Relaxed structures from a DFT study of Si on As's site at the Ga core of the Lomer edge dislocation in GaAs (F-43m)

They can include metastable forms and reference structures, such as a clean host or a free molecule. Learned potentials proposed many of the starting structures, and made any amorphous part.

The defect in the dipole's cell (As279Ga280Si, net moment 1 μB), relaxed in r2SCAN:
560
Lattice="19.9079 -20.1493 -2.0116 19.9108 20.1493 1.9971 0 0 16.0337" pbc="T T T"
Ga 19.946 -18.003 -0.007
As 22.04 -16.566 -0.008
As 18.07 -16.51 -0.008
Ga 24.432 -12.286 -0.009
Ga 20.441 -12.25 -0.007
Ga 16.546 -12.139 -0.006
Ga 12.63 -11.967 -0.008
As 26.512 -10.887 -0.01
As 18.534 -10.753 -0.006
As 22.455 -10.814 -0.009
As 10.616 -10.658 -0.013
As 14.641 -10.674 -0.007
Ga 8.638 -6.669 -0.01
Ga 12.592 -6.67 -0.014
Ga 16.5 -6.562 -0.006
Ga 20.372 -6.475 -0.008
Ga 24.381 -6.469 -0.01
Ga 28.47 -6.38 -0.011
Ga 32.582 -6.38 -0.011
As 10.616 -5.345 0.008
As 6.725 -5.223 -0.004
As 14.505 -5.224 -0.006
As 18.359 -5.037 -0.008
As 22.322 -5.027 -0.008
As 26.36 -4.975 -0.01
As 34.691 -4.976 -0.012
As 30.526 -4.855 -0.011
Ga 11.829 -1.251 -0.003
Ga 9.395 -1.245 -0.001
Ga 5.547 -0.825 -0.001
Ga 15.681 -0.826 -0.007
Ga 1.535 -0.742 0
Ga 19.696 -0.743 -0.007
Ga 23.733 -0.697 -0.009
Ga 37.319 -0.697 -0.014
Ga 27.823 -0.619 -0.01
Ga 33.23 -0.619 -0.012
As 19.55 -19.404 1.997
Ga 18.29 -15.094 1.997
Ga 22.256 -15.142 1.996
As 20.328 -13.673 1.996
As 24.346 -13.74 1.996
As 16.476 -13.516 1.998
Ga 18.532 -9.359 1.998
Ga 22.456 -9.368 1.995
Ga 26.501 -9.397 1.994
Ga 10.616 -9.325 1.997
Ga 14.628 -9.328 1.996
As 8.606 -8.011 1.998
As 12.626 -8.011 1.995
As 16.581 -7.93 1.998
As 20.474 -7.899 1.996
As 24.466 -7.93 1.995
As 28.513 -7.878 1.994
Ga 10.613 -4.03 2.01
Ga 6.841 -3.865 2
Ga 14.389 -3.865 1.997
Ga 18.165 -3.625 1.996
Ga 22.135 -3.596 1.996
Ga 26.225 -3.519 1.994
Ga 34.828 -3.52 1.992
Ga 30.527 -3.361 1.993
As 8.788 -2.513 2.005
As 12.44 -2.515 2.006
As 5.116 -2.216 2.003
As 16.114 -2.216 1.998
As 20.053 -2.148 1.997
As 24.063 -2.116 1.995
As 36.988 -2.117 1.991
As 28.226 -2.022 1.994
As 32.826 -2.022 1.992
Ga 8.179 1.905 2.002
Ga 13.047 1.902 2
Ga 4.049 2.096 2.004
Ga 17.181 2.094 1.997
Ga 21.195 2.147 1.996
Ga 25.133 2.21 1.995
Ga 35.92 2.21 1.99
Ga 28.794 2.687 1.993
Ga 32.258 2.686 1.992
As 10.615 3.101 2.001
As 6.237 3.464 2.003
As 14.992 3.459 2
As 19.099 3.582 1.998
As 23.071 3.64 1.996
As 26.772 3.939 1.993
As 34.28 3.937 1.991
As 30.526 4.284 1.991
Ga 8.601 7.714 2.002
Ga 12.633 7.713 2.001
Ga 16.708 7.86 2
Ga 20.702 7.898 1.998
Ga 24.598 8.014 1.993
Ga 28.515 8.182 1.991
As 10.617 9.239 2.001
As 14.629 9.261 2
As 18.686 9.332 2
As 22.608 9.397 1.997
As 26.506 9.48 1.991
Ga 24.642 13.588 1.996
Ga 16.762 13.679 1.999
Ga 20.77 13.673 1.998
As 18.819 15.122 1.998
As 22.781 15.112 1.997
Ga 19.946 -18.004 4.001
As 22.041 -16.566 4
As 18.071 -16.511 4
Ga 24.432 -12.286 4
Ga 20.44 -12.249 4.001
Ga 16.545 -12.138 4.001
Ga 12.631 -11.972 4.002
As 26.512 -10.887 3.999
As 18.533 -10.752 4.002
As 22.454 -10.813 3.999
As 10.616 -10.667 4.003
As 14.639 -10.673 4.001
Ga 8.63 -6.674 4.003
Ga 12.6 -6.674 4.001
Ga 16.5 -6.562 4.003
Ga 20.371 -6.476 4
Ga 24.381 -6.469 3.999
Ga 28.47 -6.38 3.998
Ga 32.582 -6.381 3.997
As 10.615 -5.365 4.005
As 6.724 -5.223 4.006
As 14.506 -5.222 4.004
As 18.359 -5.037 4.001
As 22.322 -5.027 4
As 26.359 -4.975 3.998
As 34.692 -4.976 3.996
As 30.526 -4.856 3.997
Ga 9.395 -1.24 4.008
Ga 11.832 -1.242 4.008
Ga 5.547 -0.826 4.008
Ga 15.682 -0.826 4.002
Ga 1.536 -0.743 4.008
Ga 19.697 -0.743 4.001
Ga 23.733 -0.697 3.999
Ga 37.319 -0.697 3.995
Ga 27.823 -0.619 3.998
Ga 33.23 -0.619 3.996
As 7.744 0.526 4.008
As 13.485 0.523 4.006
As 3.673 0.693 4.008
As 17.558 0.692 4.002
As 21.59 0.746 4
As 25.626 0.821 4
As 35.426 0.82 3.994
As 29.282 1.348 3.997
As 31.769 1.347 3.996
Ga 10.616 4.627 4.006
Ga 6.401 4.906 4.007
Ga 14.828 4.902 4.006
Ga 18.885 5.005 4.002
Ga 22.853 5.056 4
Ga 26.683 5.313 3.997
Ga 34.37 5.312 3.994
Ga 30.527 5.585 3.996
As 8.581 6.208 4.006
As 12.651 6.208 4.005
As 16.793 6.405 4.005
As 20.813 6.475 4.002
As 24.667 6.636 3.997
As 28.518 6.846 3.995
As 32.535 6.845 3.993
Ga 10.617 10.744 4.005
Ga 14.641 10.752 4.004
Ga 18.685 10.779 4.004
Ga 22.609 10.79 4.001
Ga 26.515 10.822 3.997
As 16.676 12.218 4.004
As 20.667 12.249 4.002
As 24.561 12.218 4
As 12.63 12.271 4.005
Ga 22.977 16.524 4.001
Ga 19.008 16.553 4.002
As 21.089 18.001 4.001
As 19.55 -19.404 6.005
Ga 18.29 -15.095 6.004
Ga 22.256 -15.143 6.004
As 20.328 -13.673 6.004
As 24.346 -13.741 6.004
As 16.476 -13.517 6.005
Ga 18.532 -9.359 6.006
Ga 22.456 -9.368 6.004
Ga 26.501 -9.396 6.003
Ga 10.617 -9.325 6.008
Ga 14.628 -9.329 6.006
As 8.606 -8.012 6.008
As 12.626 -8.012 6.007
As 16.581 -7.931 6.007
As 20.474 -7.899 6.005
As 24.466 -7.93 6.003
As 28.513 -7.878 6.002
Ga 10.612 -4.031 5.998
Ga 6.839 -3.865 6.012
Ga 14.389 -3.865 6.011
Ga 18.165 -3.626 6.006
Ga 22.135 -3.596 6.004
Ga 26.225 -3.519 6.002
Ga 34.827 -3.52 6.001
Ga 30.526 -3.361 6.001
As 8.787 -2.514 6.011
As 12.44 -2.516 6.014
As 5.115 -2.216 6.012
As 16.114 -2.216 6.007
As 20.053 -2.148 6.005
As 24.063 -2.116 6.004
As 36.988 -2.117 5.999
As 28.226 -2.022 6.002
As 32.826 -2.022 6
Ga 8.179 1.904 6.013
Ga 13.047 1.899 6.013
Ga 4.049 2.096 6.012
Ga 17.181 2.094 6.006
Ga 21.195 2.147 6.004
Ga 25.133 2.21 6.004
Ga 35.92 2.209 5.998
Ga 28.794 2.687 6.001
Ga 32.258 2.686 6
As 10.615 3.1 6.011
As 6.238 3.463 6.012
As 14.992 3.457 6.012
As 19.099 3.581 6.007
As 23.071 3.64 6.004
As 26.772 3.939 6.001
As 34.28 3.938 5.999
As 30.526 4.285 6
Ga 8.6 7.714 6.01
Ga 12.633 7.713 6.01
Ga 16.709 7.86 6.009
Ga 20.702 7.899 6.006
Ga 24.597 8.012 6.003
Ga 28.512 8.177 6.001
As 10.617 9.239 6.01
As 14.629 9.261 6.009
As 18.686 9.333 6.008
As 22.608 9.396 6.005
As 26.504 9.476 6.002
Ga 24.641 13.586 6.004
Ga 16.763 13.679 6.008
Ga 20.77 13.673 6.006
As 18.82 15.122 6.006
As 22.782 15.111 6.005
Ga 19.946 -18.003 8.01
As 22.041 -16.566 8.009
As 18.071 -16.51 8.009
Ga 20.441 -12.25 8.008
Ga 24.432 -12.287 8.008
Ga 16.547 -12.14 8.009
Ga 12.63 -11.968 8.012
As 26.512 -10.887 8.007
As 18.534 -10.754 8.009
As 22.455 -10.814 8.008
As 10.616 -10.661 8.017
As 14.642 -10.676 8.009
Ga 8.636 -6.671 8.015
Ga 12.594 -6.673 8.016
Ga 16.5 -6.562 8.012
Ga 20.372 -6.476 8.009
Ga 24.381 -6.469 8.007
Ga 28.47 -6.38 8.006
Ga 32.582 -6.38 8.006
As 10.617 -5.348 8.002
As 6.726 -5.223 8.017
As 14.505 -5.224 8.014
As 18.359 -5.037 8.01
As 22.322 -5.027 8.008
As 26.359 -4.975 8.007
As 34.691 -4.976 8.005
As 30.526 -4.855 8.006
Ga 11.827 -1.256 8.023
Ga 9.393 -1.25 8.019
Ga 5.546 -0.825 8.017
Ga 15.682 -0.827 8.012
Ga 1.535 -0.743 8.017
Ga 19.697 -0.743 8.009
Ga 23.733 -0.697 8.008
Ga 37.319 -0.697 8.003
Ga 27.823 -0.619 8.006
Ga 33.23 -0.619 8.004
As 7.745 0.521 8.017
As 13.482 0.513 8.019
As 3.672 0.694 8.016
As 17.558 0.692 8.011
As 21.591 0.746 8.009
As 25.626 0.821 8.008
As 35.426 0.821 8.002
As 29.282 1.349 8.005
As 31.769 1.348 8.004
Ga 10.616 4.627 8.015
Ga 6.402 4.905 8.016
Ga 14.829 4.902 8.014
Ga 18.885 5.005 8.011
Ga 22.853 5.056 8.009
Ga 26.682 5.312 8.006
Ga 34.371 5.311 8.004
Ga 30.527 5.584 8.005
As 8.581 6.208 8.014
As 12.651 6.207 8.014
As 16.793 6.406 8.013
As 20.813 6.475 8.011
As 24.667 6.635 8.007
As 28.518 6.845 8.007
As 32.535 6.845 8.005
Ga 10.617 10.744 8.014
Ga 14.641 10.752 8.013
Ga 18.685 10.78 8.012
Ga 22.61 10.791 8.009
Ga 26.515 10.821 8.007
As 16.676 12.218 8.012
As 20.667 12.249 8.011
As 24.561 12.218 8.008
As 12.63 12.271 8.013
Ga 22.977 16.523 8.01
Ga 19.008 16.554 8.011
As 21.089 18.001 8.01
As 19.55 -19.404 10.014
Ga 18.289 -15.093 10.014
Ga 22.256 -15.143 10.013
As 20.328 -13.672 10.013
As 24.346 -13.74 10.012
As 16.476 -13.515 10.015
Ga 18.535 -9.36 10.013
Ga 22.458 -9.368 10.012
Ga 26.502 -9.397 10.011
Ga 10.619 -9.306 10.018
Ga 14.63 -9.326 10.011
As 8.607 -7.996 10.027
As 12.636 -8.005 10.023
As 16.586 -7.932 10.014
As 20.477 -7.9 10.013
As 24.468 -7.93 10.011
As 28.513 -7.878 10.011
Ga 10.596 -4.087 10.048
Ga 6.835 -3.864 10.024
Ga 14.385 -3.871 10.026
Ga 18.162 -3.626 10.014
Ga 22.134 -3.595 10.012
Ga 26.225 -3.519 10.011
Ga 34.826 -3.52 10.009
Ga 30.526 -3.36 10.01
As 8.791 -2.528 10.018
As 12.427 -2.538 10.027
As 5.111 -2.214 10.02
As 16.11 -2.216 10.015
As 20.051 -2.148 10.013
As 24.062 -2.116 10.012
As 36.987 -2.116 10.007
As 28.226 -2.021 10.01
As 32.825 -2.022 10.009
Ga 8.18 1.901 10.022
Ga 13.047 1.898 10.02
Ga 4.05 2.095 10.021
Ga 17.181 2.093 10.015
Ga 21.195 2.146 10.013
Ga 25.133 2.21 10.012
Ga 35.92 2.21 10.007
Ga 28.794 2.687 10.01
Ga 32.258 2.686 10.009
As 10.615 3.099 10.019
As 6.238 3.462 10.02
As 14.991 3.457 10.019
As 19.099 3.581 10.016
As 23.071 3.64 10.014
As 26.772 3.939 10.011
As 34.28 3.938 10.008
As 30.526 4.284 10.009
Ga 8.601 7.714 10.019
Ga 12.633 7.713 10.018
Ga 16.709 7.861 10.017
Ga 20.702 7.899 10.014
Ga 24.598 8.013 10.012
Ga 28.514 8.181 10.011
As 10.617 9.239 10.018
As 14.629 9.261 10.017
As 18.686 9.333 10.016
As 22.608 9.397 10.013
As 26.505 9.478 10.013
Ga 24.642 13.588 10.012
Ga 16.762 13.679 10.016
Ga 20.77 13.673 10.015
As 18.819 15.122 10.015
As 22.781 15.112 10.014
Ga 19.946 -18.003 12.018
As 22.041 -16.566 12.017
As 18.071 -16.51 12.017
Ga 24.432 -12.286 12.016
Ga 20.44 -12.249 12.017
Ga 16.544 -12.135 12.018
Ga 12.63 -11.965 12.019
As 26.512 -10.887 12.015
As 18.534 -10.752 12.018
As 22.455 -10.813 12.016
As 10.617 -10.657 12.02
As 14.639 -10.669 12.018
Ga 8.66 -6.606 12.014
Ga 12.564 -6.621 12.013
Ga 16.518 -6.564 12.02
Ga 20.38 -6.476 12.017
Ga 24.384 -6.469 12.016
Ga 28.471 -6.379 12.015
Ga 32.581 -6.38 12.014
Si 10.627 -5.35 12.026
As 6.704 -5.227 12.024
As 14.525 -5.239 12.022
As 18.372 -5.036 12.018
As 22.328 -5.026 12.017
As 26.362 -4.975 12.015
As 34.689 -4.976 12.013
As 30.526 -4.855 12.014
Ga 9.392 -1.261 12.026
Ga 11.826 -1.263 12.028
Ga 5.549 -0.826 12.025
Ga 15.677 -0.827 12.02
Ga 1.536 -0.743 12.025
Ga 19.695 -0.744 12.018
Ga 23.732 -0.697 12.016
Ga 37.319 -0.697 12.012
Ga 27.822 -0.619 12.015
Ga 33.23 -0.619 12.013
As 7.75 0.518 12.024
As 13.477 0.513 12.022
As 3.673 0.693 12.025
As 17.556 0.69 12.019
As 21.589 0.745 12.017
As 25.626 0.821 12.017
As 35.426 0.821 12.011
As 29.282 1.348 12.014
As 31.769 1.347 12.013
Ga 10.616 4.626 12.023
Ga 6.402 4.905 12.024
Ga 14.829 4.902 12.022
Ga 18.885 5.006 12.019
Ga 22.854 5.057 12.018
Ga 26.683 5.313 12.015
Ga 34.371 5.312 12.012
Ga 30.527 5.586 12.013
As 8.582 6.208 12.023
As 12.651 6.207 12.022
As 16.794 6.406 12.021
As 20.814 6.476 12.019
As 24.667 6.637 12.017
As 28.518 6.846 12.016
As 32.536 6.846 12.014
Ga 10.618 10.744 12.022
Ga 14.641 10.752 12.021
Ga 18.685 10.78 12.02
Ga 22.609 10.791 12.016
Ga 26.519 10.83 12.015
As 16.675 12.218 12.02
As 20.666 12.249 12.019
As 24.56 12.22 12.016
As 12.63 12.271 12.021
Ga 22.974 16.524 12.018
Ga 19.006 16.554 12.019
As 21.086 18.002 12.018
As 19.55 -19.403 14.023
Ga 18.289 -15.093 14.021
Ga 22.256 -15.143 14.021
As 20.328 -13.672 14.021
As 24.346 -13.74 14.02
As 16.476 -13.515 14.022
Ga 18.535 -9.36 14.024
Ga 22.458 -9.368 14.021
Ga 26.502 -9.397 14.02
Ga 10.619 -9.303 14.019
Ga 14.628 -9.323 14.024
As 8.608 -7.991 14.009
As 12.634 -8 14.011
As 16.586 -7.932 14.024
As 20.477 -7.9 14.022
As 24.468 -7.93 14.02
As 28.513 -7.878 14.019
Ga 10.599 -4.082 13.991
Ga 6.84 -3.863 14.023
Ga 14.382 -3.87 14.017
Ga 18.162 -3.625 14.022
Ga 22.134 -3.596 14.021
Ga 26.225 -3.519 14.019
Ga 34.827 -3.52 14.017
Ga 30.526 -3.36 14.018
As 8.792 -2.523 14.037
As 12.427 -2.532 14.034
As 5.113 -2.215 14.03
As 16.109 -2.217 14.024
As 20.051 -2.148 14.022
As 24.062 -2.116 14.021
As 36.987 -2.116 14.016
As 28.226 -2.021 14.019
As 32.825 -2.022 14.017
Ga 8.18 1.901 14.027
Ga 13.046 1.898 14.025
Ga 4.05 2.095 14.029
Ga 17.181 2.094 14.023
Ga 21.195 2.146 14.021
Ga 25.133 2.21 14.021
Ga 35.92 2.209 14.015
Ga 28.794 2.687 14.018
Ga 32.258 2.686 14.017
As 10.614 3.099 14.027
As 6.238 3.462 14.027
As 14.991 3.457 14.025
As 19.099 3.581 14.023
As 23.071 3.64 14.021
As 26.772 3.939 14.018
As 34.28 3.938 14.016
As 30.526 4.284 14.017
Ga 8.6 7.714 14.027
Ga 12.633 7.713 14.026
Ga 16.709 7.861 14.025
Ga 20.703 7.9 14.023
Ga 24.601 8.017 14.02
Ga 28.516 8.184 14.018
As 10.617 9.239 14.026
As 14.63 9.261 14.025
As 18.687 9.333 14.025
As 22.61 9.398 14.021
As 26.508 9.483 14.019
Ga 24.625 13.588 14.021
Ga 16.759 13.679 14.025
Ga 20.762 13.673 14.023
As 18.814 15.122 14.023
As 22.769 15.114 14.022
As 7.746 0.523 16.033
As 13.482 0.518 16.029
As 3.672 0.694 16.034
As 17.558 0.692 16.027
As 21.59 0.746 16.026
As 25.626 0.821 16.025
As 35.426 0.821 16.02
As 29.282 1.348 16.022
As 31.769 1.347 16.021
Ga 10.616 4.627 16.029
Ga 6.402 4.906 16.031
Ga 14.829 4.902 16.029
Ga 18.885 5.005 16.027
Ga 22.854 5.057 16.025
Ga 26.683 5.313 16.022
Ga 34.371 5.312 16.02
Ga 30.527 5.586 16.021
As 8.581 6.208 16.031
As 12.651 6.208 16.03
As 16.794 6.406 16.029
As 20.814 6.476 16.027
As 24.668 6.636 16.023
As 28.518 6.846 16.021
As 32.536 6.846 16.019
Ga 10.618 10.744 16.03
Ga 14.641 10.752 16.03
Ga 18.685 10.779 16.029
Ga 22.609 10.791 16.027
Ga 26.52 10.833 16.022
As 16.675 12.218 16.029
As 20.666 12.249 16.027
As 24.559 12.22 16.026
As 12.63 12.271 16.03
Ga 22.975 16.525 16.027
Ga 19.007 16.554 16.028
As 21.087 18.002 16.027
